[DFT (PBEsol)] Ir3RhTa2Ti2 (Fmmm, No. 69): DOS within ~0.2 eV of E_F = 0.944 states/eV per atom, Voigt–Reuss–Hill shear modulus = 86.32 GPa, Young's modulus E in the Hill approximation = 233.4 GPa, ν_VRH = 0.352, v_L (polycrystal) = 4.922 km s⁻¹, polycrystalline transverse sound velocity = 2.351 km s⁻¹
[EAM (force field)] Co7NiTi4 (P2/m, No. 10): Voigt–Reuss–Hill shear modulus = 67.65 GPa, Young's modulus E in the Hill approximation = 177.4 GPa, maximum zone-centre phonon frequency ω_max of the modelled cell = 412.5 cm^-1, ν_VRH = 0.311, v_L (polycrystal) = 5.934 km s⁻¹, polycrystalline transverse sound velocity = 3.106 km s⁻¹
[evGW@r2SCAN] RbSc2Cl7 (Cmmm), +3% biaxial strain in the (001) plane: calculated band-gap energy = 6.65 eV
[DFT-LDA] CSi3 (Cm, No. 8): cell volume per atom = 14.2 Å³/atom
[r2SCAN meta-GGA] Cs2GeF2Cl4 (I4/mmm), at 2 GPa: volume strain ε_V = -11.32 %
[DFT (PBEsol)] C3NbVW (Amm2, No. 38): bulk modulus K = 323 GPa
[PBEsol+DMFT] L10 CoPt: largest persistent d-electron local moment in the paramagnet = 1.391 μB, max. d-shell μ_inst = 1.845 μB, quasiparticle mass enhancement = 3.207
[r2SCAN meta-GGA] AuGaHf (F-43m, No. 216): calculated minimum vertical band gap = 1.168 eV
[DFT (PBEsol)] Cu3La6Ni (Amm2, No. 38), +0.5% uniaxial strain along [010] (remark: without LO-TO splitting): highest Γ-point phonon frequency = 127 cm^-1
[rVV10] O2SSiZn (Pmc21, No. 26), at 4 GPa: cell volume per atom = 12.2 Å³/atom
[AM05] Ga4InP3Sb2 (R3m, No. 160), +3% biaxial strain in the (0001) plane: cell volume per atom = 25.7 Å³/atom
[vdW-DF-cx] CNRb (Pmmn, No. 59): θ_D from elastic constants = 164.4 K
[SCAN+rVV10] Mg3N2 (P63/mmc, No. 194), +2% biaxial strain in the (0001) plane: cell volume per atom = 12.7 Å³/atom
[r2SCAN meta-GGA] Pt2CuAu (I4/mmm) (remark: doubtful: two programs disagree under PBEsol): lattice parameter c = 7.933 Å
[rVV10] Ga3S2SeTe3Tl3 (P1, No. 1) (remark: without LO-TO splitting): highest Γ-point phonon frequency = 319 cm^-1
[DFT (PBEsol)] CGaMn2 MAX phase: cell volume per atom = 10.6 Å³/atom
[r2SCAN meta-GGA] Mg2ZrN2 (P-3m1): lowest q = 0 optical phonon frequency ν_opt (minus sign if imaginary) = 166.6 cm^-1
[SevenNet-0 (machine-learned potential)] AlCdGaSSe3 (P1, No. 1): formation energy per atom = -0.75 eV/atom
[DFT (PBEsol)] Mg2Se3Sn2Te (Cm, No. 8) (remark: doubtful): static ε_r = 70.9
[r2SCAN meta-GGA] CdGeK2S4 (I-4, No. 82): formation energy per atom = -1.03 eV/atom
[DFT (PBEsol)] HfO6SbSc (P312, No. 149): formation energy per atom = -2.66 eV/atom
[PET-OMat-S (machine-learned potential)] Ge3Si2 (R-3m, No. 166): lowest q = 0 optical phonon frequency ν_opt (minus sign if imaginary) = 53.34 cm^-1
[vdW-DF3-opt1] Na2PRb (Fm-3m, No. 225): formation energy per atom = -0.30 eV/atom
[HSE06 hybrid DFT] MgY3N (Pm-3m), -3% biaxial strain in the (001) plane: strain-induced change in total energy = 19.62 meV/atom, mean in-plane normal stress in the tension-positive convention = -5.073 GPa